Calculated properties

the gas-phase dissociative electron attachment e⁻ + BH2(NEtMe) → BH2 + NEtMe⁻ was studied in PBE0-D3(BJ)//ωB97X-D3(BJ) (remark: not checked against measurements), where its 0 K thermochemical threshold energy equals 4.98 eV.
An H atom (of a hydroxyl; nearest O at 0.977 and 2.07 Å; its O has Zn at 2.11 Å (which has 4 O), In at 2.26 Å (6 O), In at 2.28 Å (5 O)) at interstitial H (charge +1; as a hydroxyl; nearest metals In at 2.6 Å, In at 2.7 Å, Zn at 2.9 Å, In at 2.9 Å and In at 3.1 Å) in amorphous 3:1:1 indium-gallium-zinc oxide was studied in r2SCAN (remark: such values missed their lab check, which had only other elements; a learned potential made the glass), where its ²H quadrupole coupling constant C_Q equals 0.261 MHz and its asymmetry parameter η of the electric field gradient tensor equals 0.07.
Within LDA, ZrO2:Pb (Pca2₁, 9.38% cation-site substitution, 4.69% of O sites vacant for charge balance) (relaxed lattice parameters and positions (zero stress), one Zr29Pb3O61 SQS, no configurational averaging) (remark: not checked against measurements) is found to have a BH of 170 GPa and a polycrystalline shear modulus in the Hill approximation of 85 GPa.
Within HSE06 (relaxed in HSE06), F on O's site in amorphous In-Ga-Zn oxide (In:Ga:Zn = 1:3:2) (at an O site originally bonded to Ga at 1.82 Å, Ga at 1.88 Å, Zn at 1.94 Å, Fermi level at the conduction band minimum, against ½F2 and ½O2) (remark: a learned potential made the glass; not checked against measurements; one site in one model) is found to have an E_form, charge state +1 of -0.27 eV.
Within r2SCAN+rVV10, the etch step (*O)2SiF2 + HCl(g) → (*O)SiClF2 + *OH (HCl breaking the Si-O back bond) on amorphous SiO2 with 4.1 F per nm² (at the Si that starts bonded to F at 1.56, F at 1.58, O at 1.60 and O at 1.61 Å, whose 1.61 Å bond breaks, 1.45 nm² cell) (remark: not checked against measurements; one patch of a glass that a learned potential made; one site of one small amorphous model; the surface is metastable, as it has a lower form) is found to have a reactant adsorption energy (negative if bound) of -0.28 eV, an energy change on forming the product from the separated reactants of 0.23 eV and a relative energy of the product at the best site found (separated reactants as zero) of 0.11 eV.
crystalline Si3Ge (P-4m2) with 1.9×10²⁰ cm⁻³ of B impurities at 1.56% Ge-site occupancy (chemically ordered alloy, periodic neutral impurities, r2SCAN lattice of the undoped host, spin-orbit coupling neglected) was studied in r2SCAN (remark: not checked against measurements), where its hole Fermi energy (Ev − EF) with the acceptors replaced by host atoms and their holes compensated by jellium equals 0.124 eV.
The reaction Hf(hfac)3* + F* → Hf vacancy + HfF(hfac)3(g) at a top Hf atom (originally bonded to already come out onto the surface, 6.3 Å from its site, and has 6 F) on fluorinated monoclinic HfO2(-111) surface at a F coverage of 18.3 nm⁻² (after surface restructuring, in a cell of 1.31 nm²) was studied in HSE06-D3(BJ)//r2SCAN+rVV10 (remark: not checked against measurements; crowded by its periodic images; the surface has many rebuilt forms, and lower ones may exist; the surface is metastable, as it has a lower form), where its desorption energy of the volatile etch product equals 2.76 eV.
the surface reaction MoI4_ads + Si_ads → MoI3_ads + SiI_ads on Si-terminated tetragonal MoSi2(112) was studied in harmonic transition-state theory on optB88-vdW//rev-vdW-DF2 (remark: the same calculation in rev-vdW-DF2 missed its lab check on barriers; the surface itself rearranges; a lower path, on which other bonds change too, may exist), where its log10 kb (s⁻¹ per site, unit coverages) at 300 °C equals -5.9.
A hydroxyl's O at interstitial H (charge +1) in amorphous 1:3:6 indium-gallium-zinc oxide was studied in LAK with a full core hole on r2SCAN geometries (remark: such values missed their lab check; a learned potential made the glass; some sites aren't minima in HSE06; some sites include a lasting rearrangement of the glass), where its photon energy at which the O K-edge absorption cross-section rises to 0.25 Mb (mean of the 3 sites where the absorber is bonded to 3 Zn, 1 eV broadening, calibrated on the experimental ZnO peak) equals 533.71 eV, its spectral center of mass of the oxygen K-edge XAS within 528–548 eV, after 1 eV broadening and alignment to the measured ZnO peak, mean over 15 sites equals 539.46 eV, its lowest O K-edge XAS centroid among 15 sites (528–548 eV window, 1 eV broadening, aligned to the experimental peak of ZnO) equals 538.98 eV, its centre of gravity of the oxygen K-edge X-ray absorption from 528 to 548 eV, with 1 eV broadening and the energy scale set by the measured ZnO peak, largest of 15 site values equals 539.88 eV, its 1σ spread of the O K-edge absorption centroid over 15 sites equals 0.29 eV and its centre of gravity of the oxygen K-edge absorption spectrum in the range 528–548 eV (broadened by 1 eV, calibrated to the experimental ZnO peak), mean for the 3 sites with 1 Ga and 1 Zn nearest neighbours equals 539.53 eV.
An O atom (bonded to C and Sb; one of 3 alike) of gaseous triethoxoantimony (Sb(OEt)3) (isolated molecule) was studied in RPBE ΔSCF on r2SCAN+rVV10 geometries (remark: its lab check passed, but lacked some of these elements), where its O 1s XPS binding energy on the vacuum scale with single-line experimental calibration equals 536.84 eV and its O 1s binding energy shift relative to O bonded to 2 H in gas-phase H2O equals -3.06 eV.
An Al_Ni center in nickel monoaluminide (NiAl) (Pm-3m) was studied in RPBE + defect scattering theory (remark: not checked against measurements), where its Δρ0/c in the dilute limit equals 2.69 μΩ cm per at.%.
Within PBEsol (partly with r2SCAN force constants) + T-matrix and Boltzmann transport, a Fe_In center in indium monoarsenide (InAs) (neutral defect with 5 unpaired electrons, concentration 1 × 10²⁰ cm⁻³) (remark: the same calculation in r2SCAN missed its lab check; leaves out scattering by the defect's spin or reorientation; the host's gap nearly or wholly closes in this functional) is found to have a mode-averaged phonon-defect scattering rate at ν = 0.5 THz of 0.093 ns⁻¹, a mode-averaged phonon-defect scattering rate at ν = 1 THz of 3.2 ns⁻¹, a mode-averaged phonon-defect scattering rate at ν = 1.5 THz of 37 ns⁻¹ and a mode-averaged phonon-defect scattering rate at ν = 2 THz of 52 ns⁻¹.